First-principles data

At the LAK on r²SCAN geometries level, an In atom (bonded to 5 O; to 6 O without the defect; 3.68 Å from the defect) at interstitial H (charge -1; as H on metal; nearest metals Ga at 1.7 Å, In at 2.0 Å, Ga at 3.3 Å, In at 3.3 Å and In at 3.4 Å) in indium gallium oxide (amorphous, 1 In per 1 Ga) (remark: such values missed their lab check, which had only other elements; a learned potential made the glass; usually not the lowest form at this charge) shows a quadrupole coupling C_Q of ¹¹⁵In of 249 MHz.

According to r²SCAN, an In atom (bonded to 6 O; 3.61 Å from the defect) at an O vacancy holding two H (charge +2; as one H on metal and a hydroxyl; the missing O was bonded to 1 Ga and 3 Zn; nearest metals Zn at 1.8 Å, Zn at 1.9 Å, Zn at 2.1 Å, Ga at 2.4 Å and In at 3.4 Å) in amorphous 1:2:1 indium-gallium-zinc oxide (remark: such values missed their lab check, which had only other elements; a learned potential made the glass) has a quadrupole coupling C_Q of ¹¹⁵In of -203 MHz and a field-gradient asymmetry η of 0.89.

At the LAK on r²SCAN geometries level, an In atom (bonded to 7 O; to 6 O without the defect; 3.96 Å from the defect) at interstitial H (charge -1; as a hydroxyl; nearest metals Zn at 2.4 Å, Ga at 2.5 Å, In at 2.7 Å, In at 2.7 Å and In at 2.7 Å) in amorphous In-Ga-Zn oxide (In:Ga:Zn = 2:1:3) (remark: such values missed their lab check, which had only other elements; a learned potential made the glass; metals trap two of the electrons, and in HSE06 such forms are almost never as stable as charge +1; includes a lasting rearrangement of the glass) shows a quadrupole coupling C_Q of ¹¹⁵In of -251 MHz.

At the LAK on r²SCAN geometries level, an In atom (bonded to 4 O; to 5 O without the defect; 3.70 Å from the defect) at an O vacancy (charge 0; the missing O was bonded to 4 In; nearest metals In at 1.8 Å, In at 2.0 Å, In at 2.6 Å, In at 3.0 Å and In at 3.7 Å) in amorphous In2O3 (remark: such values missed their lab check, which had only other elements; a learned potential made the glass; it may ionize in a larger cell) shows a quadrupole coupling C_Q of ¹¹⁵In of 206 MHz.

According to r²SCAN, an In atom (with a share of the trapped electrons; neighbours O at 2.16, 2.22, 2.31 and 2.41 Å; nearest metal In at 3.19 Å; 1.85 Å from the defect) at an O vacancy (charge 0; the missing O was bonded to 3 In; nearest metals In at 1.9 Å, In at 2.0 Å, In at 2.3 Å, In at 3.5 Å and In at 3.8 Å) in amorphous 10:1:1 indium-gallium-zinc oxide (remark: such values missed their lab check, which had only other elements; a learned potential made the glass; it may ionize in a larger cell; the sign means little, as η is near 1) has a quadrupole coupling C_Q of ¹¹⁵In of 103 MHz and a field-gradient asymmetry η of 0.82.

According to LAK on r²SCAN geometries, an In atom (bonded to 4 O; to 5 O without the defect; 2.51 Å from the defect) at an O vacancy (charge 0; the missing O was bonded to 1 In, 2 Ga and 1 Zn; nearest metals Ga at 1.5 Å, Zn at 1.7 Å, Ga at 2.4 Å, In at 2.5 Å and In at 3.5 Å) in amorphous InGaZnO4 (cooled at 270 K/ps) (remark: such values missed their lab check, which had only other elements; a learned potential made the glass) has a quadrupole coupling C_Q of ¹¹⁵In of 173 MHz.

At the LAK on r²SCAN geometries level, an In atom (neighbours O at 2.05, 2.06, 2.13, 2.14 and 2.20 Å; nearest metal In at 3.20 Å; 2.44 Å from the defect) at interstitial H (charge +1; as a hydroxyl; nearest metals Ga at 2.3 Å, In at 2.4 Å, Ga at 2.5 Å, Ga at 2.8 Å and In at 3.0 Å) in amorphous In-Ga-Zn oxide (In:Ga:Zn = 2:1:1) (remark: such values missed their lab check, which had only other elements; a learned potential made the glass; the sign means little, as η is near 1) shows a quadrupole coupling C_Q of ¹¹⁵In of 117 MHz and a field-gradient asymmetry η of 0.90.

At the LAK on r²SCAN geometries level, an In atom (bonded to 5 O and 1 H; to 5 O without the defect; 1.90 Å from the defect) at interstitial H (charge -1; as H on metal; nearest metals Zn at 1.7 Å, In at 1.9 Å, In at 2.9 Å, Zn at 3.1 Å and In at 3.5 Å) in amorphous 5:1:3 indium-gallium-zinc oxide (remark: such values missed their lab check, which had only other elements; a learned potential made the glass; usually not the lowest form at this charge; includes a lasting rearrangement of the glass) shows a quadrupole coupling C_Q of ¹¹⁵In of 210 MHz.

According to LAK on r²SCAN geometries, an In atom (bonded to 4 O; 2.72 Å from the defect) at interstitial H (charge +1; as a hydroxyl; nearest metals In at 2.6 Å, In at 2.6 Å, In at 2.7 Å, In at 3.2 Å and In at 3.5 Å) in amorphous 4:1:1 indium-gallium-zinc oxide (remark: such values missed their lab check, which had only other elements; a learned potential made the glass; the structure isn't a minimum in HSE06) has a quadrupole coupling C_Q of ¹¹⁵In of 215 MHz.

At the r²SCAN level, an In atom (bonded to 5 O; 3.13 Å from the defect) at interstitial H (charge +1; as a hydroxyl; nearest metals Zn at 2.4 Å, Zn at 2.5 Å, Zn at 2.6 Å, In at 2.7 Å and Zn at 2.8 Å) in amorphous In-Zn oxide (In:Zn = 1:3) (remark: such values missed their lab check, which had only other elements; a learned potential made the glass; includes a lasting rearrangement of the glass) shows a quadrupole coupling C_Q of ¹¹⁵In of 97 MHz and a field-gradient asymmetry η of 0.46.

At the r²SCAN level, an In atom (bonded to 5 O; 3.66 Å from the defect) at an O vacancy holding one H (charge -1; as H on metal; the missing O was bonded to 3 In; nearest metals In at 1.9 Å, In at 2.0 Å, In at 2.4 Å, In at 2.7 Å and Zn at 4.0 Å) in indium zinc oxide (amorphous, 5 In per 1 Zn) (remark: such values missed their lab check, which had only other elements; a learned potential made the glass; the structure isn't a minimum in HSE06; it may ionize in a larger cell; metals trap two of the electrons, and in HSE06 such forms are almost never as stable as charge +1) shows a quadrupole coupling C_Q of ¹¹⁵In of -219 MHz and a field-gradient asymmetry η of 0.14.

According to r²SCAN, an In atom (bonded to 5 O; 2.69 Å from the defect) at interstitial H (charge +1; as a hydroxyl; nearest metals Ga at 2.4 Å, In at 2.7 Å, In at 2.7 Å, Ga at 3.0 Å and Zn at 3.3 Å) in amorphous In-Ga-Zn oxide (In:Ga:Zn = 1:3:2) (remark: such values missed their lab check, which had only other elements; a learned potential made the glass) has a quadrupole coupling C_Q of ¹¹⁵In of 157 MHz and a field-gradient asymmetry η of 0.71.

At the LAK on r²SCAN geometries level, an In atom (bonded to 5 O; 3.25 Å from the defect) at interstitial H (charge -1; as a hydroxyl; nearest metals Zn at 2.4 Å, Zn at 2.6 Å, Zn at 2.7 Å, Zn at 2.7 Å and Zn at 2.9 Å) in amorphous In-Zn oxide (In:Zn = 1:1) (remark: such values missed their lab check, which had only other elements; a learned potential made the glass; it may ionize in a larger cell; metals trap two of the electrons, and in HSE06 such forms are almost never as stable as charge +1; includes a lasting rearrangement of the glass) shows a quadrupole coupling C_Q of ¹¹⁵In of -195 MHz.

At the LAK on r²SCAN geometries level, an In atom (bonded to 5 O; 3.69 Å from the defect) at interstitial H (charge -1; as H on metal; nearest metals Zn at 1.6 Å, In at 2.1 Å, In at 3.1 Å, In at 3.6 Å and Zn at 3.6 Å) in indium zinc oxide (amorphous, 2 In per 1 Zn) (remark: such values missed their lab check, which had only other elements; a learned potential made the glass; usually not the lowest form at this charge) shows a quadrupole coupling C_Q of ¹¹⁵In of -178 MHz.

At the r²SCAN level, an In atom (with a share of the trapped electrons; neighbours O at 2.19, 2.19, 2.25, 2.25 and 2.28 Å; nearest metal Zn at 3.01 Å; 3.05 Å from the defect) at interstitial H (charge -1; as a hydroxyl; nearest metals Ga at 2.3 Å, Zn at 2.4 Å, Zn at 2.7 Å, Zn at 2.8 Å and In at 3.0 Å) in amorphous In-Ga-Zn oxide (In:Ga:Zn = 1:3:6) (remark: such values missed their lab check, which had only other elements; a learned potential made the glass; metals trap two of the electrons, and in HSE06 such forms are almost never as stable as charge +1) shows a quadrupole coupling C_Q of ¹¹⁵In of -82 MHz and a field-gradient asymmetry η of 0.50.

According to r²SCAN, an In atom (bonded to 5 O and 1 H; to 6 O without the defect; 2.34 Å from the defect) at an O vacancy holding one H (charge +1; as H on metal; the missing O was bonded to 3 In and 1 Zn; nearest metals In at 2.1 Å, In at 2.3 Å, Zn at 2.3 Å, In at 2.4 Å and Zn at 3.2 Å) in amorphous In-Ga-Zn oxide (In:Ga:Zn = 4:2:3) (remark: such values missed their lab check, which had only other elements; a learned potential made the glass) has a quadrupole coupling C_Q of ¹¹⁵In of -120 MHz and a field-gradient asymmetry η of 0.44.

At the r²SCAN level, an In atom (bonded to 5 O; to 7 O without the defect; 3.91 Å from the defect) at an O vacancy holding two H (charge +2; as one H on metal and a hydroxyl; the missing O was bonded to 1 In and 2 Ga; nearest metals In at 1.8 Å, Ga at 1.8 Å, Ga at 2.7 Å, Ga at 2.9 Å and Ga at 3.5 Å) in indium gallium oxide (amorphous, 3 In per 1 Ga) (remark: such values missed their lab check, which had only other elements; a learned potential made the glass) shows a quadrupole coupling C_Q of ¹¹⁵In of -220 MHz and a field-gradient asymmetry η of 0.41.

According to r²SCAN, an In atom (bonded to 5 O; to 6 O without the defect; 2.82 Å from the defect) at interstitial H (charge +1; as a hydroxyl; nearest metals Ga at 2.5 Å, Ga at 2.6 Å, Ga at 2.6 Å, In at 2.8 Å and In at 2.9 Å) in indium gallium oxide (amorphous, 2 In per 1 Ga) (remark: such values missed their lab check, which had only other elements; a learned potential made the glass) has a quadrupole coupling C_Q of ¹¹⁵In of 268 MHz and a field-gradient asymmetry η of 0.34.

At the HSE06 on r²SCAN geometries level, an In atom (with a share of the trapped electrons; neighbours O at 2.16, 2.20, 2.25 and 2.27 Å; nearest metal In at 2.78 Å; 1.99 Å from the defect) at an O vacancy holding one H (charge -1; as H on metal; the missing O was bonded to 3 In; nearest metals In at 1.8 Å, In at 2.0 Å, In at 2.5 Å, Zn at 2.6 Å and In at 3.6 Å) in amorphous 3:1:1 indium-gallium-zinc oxide (remark: such values missed their lab check, which had only other elements; a learned potential made the glass; metals trap two of the electrons, and in HSE06 such forms are almost never as stable as charge +1) shows a quadrupole coupling C_Q of ¹¹⁵In of -182 MHz and a field-gradient asymmetry η of 0.77.

At the LAK on r²SCAN geometries level, an In atom (bonded to 5 O; to 6 O without the defect; 3.66 Å from the defect) at interstitial H (charge +1; as a hydroxyl; nearest metals Ga at 2.5 Å, In at 2.6 Å, In at 2.6 Å, In at 2.9 Å and In at 2.9 Å) in indium gallium oxide (amorphous, 1 In per 2 Ga) (remark: such values missed their lab check, which had only other elements; a learned potential made the glass; includes a lasting rearrangement of the glass) shows a quadrupole coupling C_Q of ¹¹⁵In of -379 MHz.

According to r²SCAN, an In atom (neighbours O at 2.02, 2.10, 2.20, 2.37 and 2.42 Å; nearest metal Zn at 3.15 Å; 2.07 Å from the defect) at an O vacancy (charge +2; the missing O was bonded to 2 In and 1 Zn; nearest metals In at 2.1 Å, In at 2.4 Å, Zn at 2.7 Å, Ga at 3.1 Å and Zn at 3.4 Å) in amorphous 2:1:2 indium-gallium-zinc oxide (remark: such values missed their lab check, which had only other elements; a learned potential made the glass) has a quadrupole coupling C_Q of ¹¹⁵In of -321 MHz and a field-gradient asymmetry η of 0.64.

At the LAK on r²SCAN geometries level, an In atom (bonded to 6 O at 2.09 to 2.29 Å) in amorphous 1:4:1 indium-gallium-zinc oxide (defect-free, quenched sample 2) (remark: such values missed their lab check, which had only other elements; a learned potential made the glass) shows a quadrupole coupling C_Q of ¹¹⁵In of -181 MHz.

At the r²SCAN level, an In atom (bonded to 5 O at 2.08 to 2.15 Å) in amorphous 2:2:1 indium-gallium-zinc oxide (defect-free, quenched sample 8) (remark: such values missed their lab check, which had only other elements; a learned potential made the glass) shows a quadrupole coupling C_Q of ¹¹⁵In of -109 MHz and a field-gradient asymmetry η of 0.35.

At the HSE06 on r²SCAN geometries level, an In atom (bonded to 6 O at 2.13 to 2.35 Å) in indium zinc oxide (amorphous, 1 In per 5 Zn) (defect-free, quenched sample 2) (remark: such values missed their lab check, which had only other elements; a learned potential made the glass) shows a quadrupole coupling C_Q of ¹¹⁵In of -192 MHz.